{"formula": "gas-phase abstraction Ir(acac)3 + H → Ir(CH3C(O)CHC(CH2)O)(acac)2 + H2", "case": "acac: acetylacetonate", "xc": "PW6B95-D3(BJ)//ωB97X-D3(BJ)", "remark": "the same calculation in ωB97M-V missed its lab check on transition metals' reaction enthalpies", "enthalpy of reaction at 298 K [kJ/mol]": -45.0}
{"formula": "the gas-phase abstraction Cu(dmap)2 + OH → Cu(CH3N(CH3)CH2C(CH3)O)(dmap) + H2O", "case": "dmap: 1-dimethylamino-2-propoxide", "xc": "ωB97M-V//ωB97X-D3(BJ)", "remark": "this method missed its lab check on transition metals' reaction enthalpies", "enthalpy of reaction at 298 K [kJ/mol]": -219.0, "reaction Gibbs energy ΔrG at 100 °C and 1 bar [kJ/mol]": -227.1, "reaction Gibbs energy ΔrG at 200 °C and 1 bar [kJ/mol]": -228.9, "reaction Gibbs energy ΔrG at 300 °C and 1 bar [kJ/mol]": -230.7, "reaction Gibbs energy ΔrG at 400 °C and 1 bar [kJ/mol]": -232.4}
{"formula": "protonolysis reaction Rh(CH3O)2Cl(g) + CH3OH(g) → Rh(CH3O)3(g) + HCl(g)", "xc": "ωB97M-V//ωB97X-D3(BJ)", "remark": "this method missed its lab check on transition metals' reaction enthalpies", "enthalpy of reaction at 298 K [kJ/mol]": 60.4, "reaction Gibbs energy ΔrG at 100 °C and 1 bar [kJ/mol]": 73.0, "reaction Gibbs energy ΔrG at 200 °C and 1 bar [kJ/mol]": 76.2, "reaction Gibbs energy ΔrG at 300 °C and 1 bar [kJ/mol]": 79.3, "reaction Gibbs energy ΔrG at 400 °C and 1 bar [kJ/mol]": 82.3}
{"formula": "protonolysis reaction Ti(OH)Br3(g) + H2O(g) → Ti(OH)2Br2(g) + HBr(g)", "xc": "PW6B95-D3(BJ)//ωB97X-D3(BJ)", "remark": "the same calculation in ωB97M-V missed its lab check on transition metals' reaction enthalpies", "enthalpy of reaction at 298 K [kJ/mol]": 17.4}